Relaxed structures from a DFT study of the gas-phase ligand exchange Hf(N(CH3)2)4 + Si2H6 → HfH(N(CH3)2)3 + CH3N(CH3)SiH2SiH3

They can include metastable forms and fragments. Learned potentials proposed many of the starting structures.

The products' complex (8 C, 30 H, 1 Hf, 4 N and 2 Si atoms, singlet), relaxed in ωB97X-D3(BJ):
45
pbc="F F F"
Hf 0.379 -0.09 0.076
C -0.471 -2.946 1.05
H -1.472 -3.391 0.867
H -0.535 -2.369 1.987
H 0.227 -3.788 1.235
N -0.03 -2.113 -0.046
C 0.109 -2.864 -1.278
H -0.863 -3.262 -1.637
H 0.792 -3.729 -1.154
H 0.524 -2.228 -2.075
C -2.85 -0.512 0.514
H -2.712 -0.819 1.563
H -3.884 -0.15 0.388
H -2.702 -1.391 -0.125
N -1.873 0.529 0.161
C -2.096 1.754 0.946
H -3.098 2.176 0.748
H -1.335 2.503 0.688
H -2.018 1.538 2.022
C 2.431 0.831 -2.263
H 1.629 1.523 -2.555
H 2.636 0.16 -3.123
H 3.35 1.428 -2.093
N 2.049 0.09 -1.086
C 3.073 -0.848 -0.657
H 3.304 -1.602 -1.436
H 2.745 -1.405 0.24
H 4.019 -0.335 -0.392
C 2.209 1.061 2.315
H 2.058 2.014 2.859
H 2.785 1.283 1.405
H 2.828 0.407 2.962
N 0.945 0.436 1.972
C 0.152 0.134 3.145
H -0.811 -0.326 2.865
H 0.665 -0.575 3.825
H -0.081 1.044 3.734
Si -1.599 2.974 -2.564
H -2.708 3.341 -3.491
H -0.311 3.064 -3.302
H -1.575 3.978 -1.463
Si -1.755 0.857 -1.628
H -0.871 -0.215 -2.199
H -0.137 1.509 -0.987
H -3.124 0.325 -2.013
